Simulation summary

Within PBEsol+D3(BJ), Cl2INZn3 [Pm] is found to have a hole mass (harmonic mean over directions) of 0.452 m_e. Within GGA-PBEsol, InAlTe2 [C2/m] is found to have a hole mass (harmonic mean over directions) of 0.534 m_e. ordered Ga0.25Al0.75As0.75Sb0.25 [Amm2] was studied in TASK, where its hole mass (harmonic mean over directions) equals 0.260 m_e. CdNa2O4Ti [I-4] was studied in GGA-PBEsol, where its hole mass (harmonic mean over directions) equals 2.743 m_e, its shear modulus (Hill average) equals 21.18 GPa, its Young's modulus (Hill average) equals 57.31 GPa, its elastic constant C11 equals 89.24 GPa, its elastic constant C12 equals 49.35 GPa and its elastic constant C13 equals 58.68 GPa.